Within r2SCAN, rhombohedral ordered SnS0.2Se0.4Te0.4 [R3m] (in the Ge5SSe2Te2 lattice) is found to have an electronic DOS in a window of about ±0.2 eV centered on the Fermi energy of 0.142 states/eV per atom.
trigonal ordered Cd0.2Zn0.8Te [P3m1] (under biaxial strain of +2% in the (0001) plane) was studied in r2SCAN, where its strain energy equals 6.924 meV per atom and its direction-averaged in-plane stress σip (positive for tension) equals 1.796 GPa.
Ba2GaNbO6 [Fm-3m] was studied in r2SCAN, where its volume per atom equals 13.1 A^3/atom.
Within PBEsol, LuCu4In [F-43m] (+1.2% biaxial strain in the (001) plane) is found to have a lowest ω_opt(Γ) (< 0 if imaginary) of 107.3 cm^-1.
LiGaTe2 [P-4m2] was studied in HSE06, where its calculated lowest direct bandgap equals 1.485 eV. Experiment gives LiGaTe2 (chalcopyrite, I-42d) a band gap of 2.31 eV.
triclinic Cd4Zn2Se2Te3S [P1] was studied in HSE06, where its heat of formation equals -0.69 eV per atom.
orthorhombic PbGe3Si [Imm2] was studied in HSE06, where its volume per atom equals 25.4 A^3/atom.
rhombohedral ordered Hg0.25Cd0.75S [R3m] (in the HgZn3S4 lattice) was studied in r2SCAN (remark: doubtful), where its average ε∞ equals 6.207 and its directionally averaged long-wavelength refractive index equals 2.491.